Computed values

Task: estimate the PET-OMat-S (machine-learned potential) result for orthorhombic TaNb₅N₆ [Pmm2] ((100) in-plane biaxial strain of +0.5%).
Answer: ΔE vs. the undeformed cell 1.212 meV atom⁻¹ and mean biaxial stress (tension positive) 3.522 GPa

Q: What does non-SCC DFTB (tight binding) give for orthorhombic tridymite (silicon dioxide) [C222₁] ((001) in-plane biaxial strain of +2%)?
A: The ΔE vs. the undeformed cell is 2.657 meV atom⁻¹ and the mean biaxial stress (tension positive) is 1.530 GPa.

Task: estimate the MACE-MPA-0 (machine-learned potential) result for hexagonal Zr₄Al₃C₆ [P6₃/mmc] (+2.4% [0001]/[112̄0] shear strain).
Answer: ΔE vs. the undeformed cell 3.330 meV atom⁻¹ and τ 3.575 GPa

Q: What does rev-vdW-DF2 give for hexagonal MoSeTe [P6̄m2] (under biaxial strain of +2% in the (0001) plane, other dimensions fixed) (remark: doubtful)?
A: The ΔE vs. the undeformed cell is 9.745 meV atom⁻¹.

Q: What does MACE-MPA-0 (machine-learned potential) give for monoclinic CdZnS₂ [Cm] (uniaxial strain ε = -0.5% along [001])?
A: The ΔE vs. the undeformed cell is 0.117 meV atom⁻¹ and the tension-positive uniaxial stress is -0.325 GPa.

Task: estimate the PET-MAD-S 1.6 (machine-learned potential) result for monoclinic Mg₃ZnCd₂S₃Se₃ [Cm] (uniaxial strain ε = +3% along [010]).
Answer: ΔE vs. the undeformed cell 3.597 meV atom⁻¹ and tension-positive uniaxial stress 1.545 GPa

Task: estimate the SevenNet-l3i5 (machine-learned potential) result for orthorhombic Co₂Ni₃Si₁₀ [Immm] (ε = +3% along [100], all other strain components zero).
Answer: ΔE vs. the undeformed cell 7.547 meV atom⁻¹ and tension-positive uniaxial stress 5.923 GPa

Q: What does SevenNet-l3i5 (machine-learned potential) give for Pb2GaSbO6 [P4/mmm] (+2.25% uniaxial strain along [110], other dimensions held)?
A: The ΔE vs. the undeformed cell is 5.407 meV atom⁻¹ and the tension-positive uniaxial stress is 5.781 GPa.

Task: estimate the rigid-ion Morse (force field) result for cubic Mg₃ZnO₄ [Pm3̄m] ((001) in-plane biaxial strain of +1.6%).
Answer: ΔE vs. the undeformed cell 4.601 meV atom⁻¹ and mean biaxial stress (tension positive) 4.684 GPa

Q: What does MEAM (force field) give for FeCoMn2 [F-43m] (-1% biaxial strain in the (111) plane)?
A: The ΔE vs. the undeformed cell is 2.546 meV atom⁻¹ and the mean biaxial stress (tension positive) is -3.541 GPa.

Q: What does r2SCAN give for orthorhombic HfSn₂GeO₈ [Pmmm] ((100) in-plane biaxial strain of +1.6%)?
A: The ΔE vs. the undeformed cell is 6.226 meV atom⁻¹ and the mean biaxial stress (tension positive) is 5.525 GPa.

Task: estimate the PBE+D3(BJ) result for hexagonal tungsten disulphide (WS₂) [P6₃/mmc] (under biaxial strain of +3.6% in the (0001) plane, other dimensions fixed).
Answer: ΔE vs. the undeformed cell 39.28 meV atom⁻¹ and mean biaxial stress (tension positive) 9.582 GPa